{"formula": "chalcopyrite SnMgP2", "case": "temperature: 300, mass of: Mg, mass: 112.4", "xc": "Boltzmann equation in r²SCAN+rVV10, with Mg's mass set to 112.4", "share of the lattice thermal conductivity that is tunnelling between modes at 300 K by the Boltzmann equation in r2SCAN, with one element's mass changed [%]": 0.53, "share of the heat-carrying phonons' scattering that is by four-phonon collisions at 300 K by the Boltzmann equation in r2SCAN, with one element's mass changed [%]": 12.3, "free path beyond which half of the heat is carried at 300 K by the Boltzmann equation in r2SCAN, with one element's mass changed [nm]": 373.9, "lattice thermal conductivity along a at 300 K by the Boltzmann equation in r2SCAN, with one element's mass changed [W/(m K)]": 23.23, "lattice thermal conductivity along b at 300 K by the Boltzmann equation in r2SCAN, with one element's mass changed [W/(m K)]": 23.23, "lattice thermal conductivity along c at 300 K by the Boltzmann equation in r2SCAN, with one element's mass changed [W/(m K)]": 25.54}
{"formula": "Zn2HgTe3", "sg": "No. 9", "case": "temperature: 300, mass of: Hg, mass: 112.4", "xc": "Boltzmann equation in r²SCAN+rVV10, with Hg's mass set to 112.4", "share of the lattice thermal conductivity that is tunnelling between modes at 300 K by the Boltzmann equation in r2SCAN, with one element's mass changed [%]": 4.91, "share of the heat-carrying phonons' scattering that is by four-phonon collisions at 300 K by the Boltzmann equation in r2SCAN, with one element's mass changed [%]": 26.0, "free path beyond which half of the heat is carried at 300 K by the Boltzmann equation in r2SCAN, with one element's mass changed [nm]": 96.5, "lattice thermal conductivity along a at 300 K by the Boltzmann equation in r2SCAN, with one element's mass changed [W/(m K)]": 2.70, "lattice thermal conductivity along b at 300 K by the Boltzmann equation in r2SCAN, with one element's mass changed [W/(m K)]": 2.16, "lattice thermal conductivity along c at 300 K by the Boltzmann equation in r2SCAN, with one element's mass changed [W/(m K)]": 2.56}
{"formula": "Cd2GeS4", "sg": "I-42m", "case": "temperature: 300, mass of: Cd, mass: 200.6", "xc": "Boltzmann equation in r²SCAN, with Cd's mass set to 200.6", "share of the lattice thermal conductivity that is tunnelling between modes at 300 K by the Boltzmann equation in r2SCAN, with one element's mass changed [%]": 1.38, "share of the heat-carrying phonons' scattering that is by four-phonon collisions at 300 K by the Boltzmann equation in r2SCAN, with one element's mass changed [%]": 17.6, "free path beyond which half of the heat is carried at 300 K by the Boltzmann equation in r2SCAN, with one element's mass changed [nm]": 137.0, "lattice thermal conductivity along a at 300 K by the Boltzmann equation in r2SCAN, with one element's mass changed [W/(m K)]": 3.31, "lattice thermal conductivity along b at 300 K by the Boltzmann equation in r2SCAN, with one element's mass changed [W/(m K)]": 3.31, "lattice thermal conductivity along c at 300 K by the Boltzmann equation in r2SCAN, with one element's mass changed [W/(m K)]": 4.43}
{"formula": "barium antimonate", "sg": "No. 162", "case": "temperature: 300, mass of: Ba, mass: 40.1", "xc": "Boltzmann equation in r²SCAN, with Ba's mass set to 40.1", "share of the lattice thermal conductivity that is tunnelling between modes at 300 K by the Boltzmann equation in r2SCAN, with one element's mass changed [%]": 2.09, "share of the heat-carrying phonons' scattering that is by four-phonon collisions at 300 K by the Boltzmann equation in r2SCAN, with one element's mass changed [%]": 4.5, "free path beyond which half of the heat is carried at 300 K by the Boltzmann equation in r2SCAN, with one element's mass changed [nm]": 35.6, "lattice thermal conductivity along a at 300 K by the Boltzmann equation in r2SCAN, with one element's mass changed [W/(m K)]": 12.90, "lattice thermal conductivity along b at 300 K by the Boltzmann equation in r2SCAN, with one element's mass changed [W/(m K)]": 12.90, "lattice thermal conductivity along c at 300 K by the Boltzmann equation in r2SCAN, with one element's mass changed [W/(m K)]": 4.47}
{"formula": "Nb4SrO10", "sg": "No. 1", "case": "temperature: 300, mass of: Nb, mass: 180.9", "xc": "Boltzmann equation in r²SCAN, with Nb's mass set to 180.9", "share of the lattice thermal conductivity that is tunnelling between modes at 300 K by the Boltzmann equation in r2SCAN, with one element's mass changed [%]": 11.80, "share of the heat-carrying phonons' scattering that is by four-phonon collisions at 300 K by the Boltzmann equation in r2SCAN, with one element's mass changed [%]": 3.5, "free path beyond which half of the heat is carried at 300 K by the Boltzmann equation in r2SCAN, with one element's mass changed [nm]": 33.0, "lattice thermal conductivity along a at 300 K by the Boltzmann equation in r2SCAN, with one element's mass changed [W/(m K)]": 3.77, "lattice thermal conductivity along b at 300 K by the Boltzmann equation in r2SCAN, with one element's mass changed [W/(m K)]": 3.69, "lattice thermal conductivity along c at 300 K by the Boltzmann equation in r2SCAN, with one element's mass changed [W/(m K)]": 2.57}
{"formula": "Cd4TeSe3", "sg": "R3m", "case": "temperature: 300, mass of: Cd, mass: 65.4", "xc": "Boltzmann equation in r²SCAN+rVV10, with Cd's mass set to 65.4", "share of the lattice thermal conductivity that is tunnelling between modes at 300 K by the Boltzmann equation in r2SCAN, with one element's mass changed [%]": 4.00, "share of the heat-carrying phonons' scattering that is by four-phonon collisions at 300 K by the Boltzmann equation in r2SCAN, with one element's mass changed [%]": 31.0, "free path beyond which half of the heat is carried at 300 K by the Boltzmann equation in r2SCAN, with one element's mass changed [nm]": 62.0, "lattice thermal conductivity along a at 300 K by the Boltzmann equation in r2SCAN, with one element's mass changed [W/(m K)]": 4.24, "lattice thermal conductivity along b at 300 K by the Boltzmann equation in r2SCAN, with one element's mass changed [W/(m K)]": 4.24, "lattice thermal conductivity along c at 300 K by the Boltzmann equation in r2SCAN, with one element's mass changed [W/(m K)]": 3.52}
{"formula": "KCa2LaF8", "sg": "P4/mmm", "case": "temperature: 300, mass of: La, mass: 40.1", "xc": "Boltzmann equation in r²SCAN, with La's mass set to 40.1", "share of the lattice thermal conductivity that is tunnelling between modes at 300 K by the Boltzmann equation in r2SCAN, with one element's mass changed [%]": 16.44, "share of the heat-carrying phonons' scattering that is by four-phonon collisions at 300 K by the Boltzmann equation in r2SCAN, with one element's mass changed [%]": 11.0, "free path beyond which half of the heat is carried at 300 K by the Boltzmann equation in r2SCAN, with one element's mass changed [nm]": 10.0, "lattice thermal conductivity along a at 300 K by the Boltzmann equation in r2SCAN, with one element's mass changed [W/(m K)]": 3.64, "lattice thermal conductivity along b at 300 K by the Boltzmann equation in r2SCAN, with one element's mass changed [W/(m K)]": 3.64, "lattice thermal conductivity along c at 300 K by the Boltzmann equation in r2SCAN, with one element's mass changed [W/(m K)]": 4.07}
{"formula": "BeB2C2", "sg": "No. 59", "case": "temperature: 300, mass of: Be, mass: 36.0", "xc": "Boltzmann equation in r²SCAN, with Be's mass set to 36", "share of the lattice thermal conductivity that is tunnelling between modes at 300 K by the Boltzmann equation in r2SCAN, with one element's mass changed [%]": 1.31, "share of the heat-carrying phonons' scattering that is by four-phonon collisions at 300 K by the Boltzmann equation in r2SCAN, with one element's mass changed [%]": 3.3, "free path beyond which half of the heat is carried at 300 K by the Boltzmann equation in r2SCAN, with one element's mass changed [nm]": 29.4, "lattice thermal conductivity along a at 300 K by the Boltzmann equation in r2SCAN, with one element's mass changed [W/(m K)]": 64.27, "lattice thermal conductivity along b at 300 K by the Boltzmann equation in r2SCAN, with one element's mass changed [W/(m K)]": 32.18, "lattice thermal conductivity along c at 300 K by the Boltzmann equation in r2SCAN, with one element's mass changed [W/(m K)]": 58.54}
{"formula": "HfZn2O4", "sg": "No. 12", "case": "temperature: 300, mass of: Zn, mass: 24.3", "xc": "Boltzmann equation in r²SCAN, with Zn's mass set to 24.3", "share of the lattice thermal conductivity that is tunnelling between modes at 300 K by the Boltzmann equation in r2SCAN, with one element's mass changed [%]": 2.09, "share of the heat-carrying phonons' scattering that is by four-phonon collisions at 300 K by the Boltzmann equation in r2SCAN, with one element's mass changed [%]": 8.2, "free path beyond which half of the heat is carried at 300 K by the Boltzmann equation in r2SCAN, with one element's mass changed [nm]": 67.4, "lattice thermal conductivity along a at 300 K by the Boltzmann equation in r2SCAN, with one element's mass changed [W/(m K)]": 9.25, "lattice thermal conductivity along b at 300 K by the Boltzmann equation in r2SCAN, with one element's mass changed [W/(m K)]": 23.00, "lattice thermal conductivity along c at 300 K by the Boltzmann equation in r2SCAN, with one element's mass changed [W/(m K)]": 13.67}
{"formula": "ordered Mg0.75Zn0.25S", "sg": "No. 31", "case": "temperature: 300, grain: 20, mass of: S, mass: 21.4", "xc": "Boltzmann equation in r²SCAN, with S's mass set to 21.4", "share of the lattice thermal conductivity that is tunnelling between modes at 300 K by the Boltzmann equation in r2SCAN, with one element's mass changed [%]": 1.58, "share of the heat-carrying phonons' scattering that is by four-phonon collisions at 300 K by the Boltzmann equation in r2SCAN, with one element's mass changed [%]": 8.5, "free path beyond which half of the heat is carried at 300 K by the Boltzmann equation in r2SCAN, with one element's mass changed [nm]": 167.9, "lattice thermal conductivity along a at 300 K by the Boltzmann equation in r2SCAN, with one element's mass changed [W/(m K)]": 15.02, "lattice thermal conductivity along b at 300 K by the Boltzmann equation in r2SCAN, with one element's mass changed [W/(m K)]": 13.46, "lattice thermal conductivity along c at 300 K by the Boltzmann equation in r2SCAN, with one element's mass changed [W/(m K)]": 14.80}
{"formula": "MgCd3S4", "sg": "P-43m", "case": "temperature: 300, mass of: Cd, mass: 200.6", "xc": "Boltzmann equation in r²SCAN, with Cd's mass set to 200.6", "share of the lattice thermal conductivity that is tunnelling between modes at 300 K by the Boltzmann equation in r2SCAN, with one element's mass changed [%]": 1.62, "share of the heat-carrying phonons' scattering that is by four-phonon collisions at 300 K by the Boltzmann equation in r2SCAN, with one element's mass changed [%]": 24.4, "free path beyond which half of the heat is carried at 300 K by the Boltzmann equation in r2SCAN, with one element's mass changed [nm]": 139.1, "lattice thermal conductivity along a at 300 K by the Boltzmann equation in r2SCAN, with one element's mass changed [W/(m K)]": 6.96, "lattice thermal conductivity along b at 300 K by the Boltzmann equation in r2SCAN, with one element's mass changed [W/(m K)]": 6.96, "lattice thermal conductivity along c at 300 K by the Boltzmann equation in r2SCAN, with one element's mass changed [W/(m K)]": 6.96}
{"formula": "ordered Cd0.75Zn0.25Te", "sg": "No. 121", "case": "temperature: 300, mass of: Cd, mass: 200.6", "xc": "Boltzmann equation in r²SCAN+rVV10, with Cd's mass set to 200.6", "share of the lattice thermal conductivity that is tunnelling between modes at 300 K by the Boltzmann equation in r2SCAN, with one element's mass changed [%]": 2.10, "share of the heat-carrying phonons' scattering that is by four-phonon collisions at 300 K by the Boltzmann equation in r2SCAN, with one element's mass changed [%]": 27.1, "free path beyond which half of the heat is carried at 300 K by the Boltzmann equation in r2SCAN, with one element's mass changed [nm]": 210.0, "lattice thermal conductivity along a at 300 K by the Boltzmann equation in r2SCAN, with one element's mass changed [W/(m K)]": 3.47, "lattice thermal conductivity along b at 300 K by the Boltzmann equation in r2SCAN, with one element's mass changed [W/(m K)]": 3.47, "lattice thermal conductivity along c at 300 K by the Boltzmann equation in r2SCAN, with one element's mass changed [W/(m K)]": 3.11}